{"formula": "Fe₂Na₂NiO₅", "sg": "C2/m", "xc": "r²SCAN+U", "magnetization M [μB per atom]": 0.00}
{"formula": "beta-NiO(OH)", "sg": "C2/m", "xc": "r²SCAN", "magnetization M [μB per atom]": 0.00}
{"formula": "Ba2Ni3C6", "sg": "P-3m1", "xc": "r²SCAN+rVV10", "heat of formation [eV/atom]": -0.08}
{"formula": "BiB2AsO6", "sg": "C2", "xc": "HSE06", "computed E_g [eV]": 4.57}
{"formula": "Mg3MnO4", "sg": "Pm-3m", "xc": "r²SCAN", "magnetization M [μB per atom]": 0.00}
{"formula": "Ir₂S₃Sn", "sg": "P2₁", "xc": "r²SCAN+rVV10", "B_0 [GPa]": 164}
{"formula": "FeGa₅Lu", "sg": "P4/mmm", "case": "treated as non-magnetic", "xc": "r²SCAN", "computed E_g [eV]": 0.00}
{"formula": "CsNbMo2S6", "sg": "P-62m", "xc": "r²SCAN+rVV10", "mass per unit volume [g/cm3]": 4.19, "decomposition energy ΔE_d (compound minus competing phases) [meV atom⁻¹]": -77, "crystal binding energy relative to isolated atoms [eV/atom]": 5.06}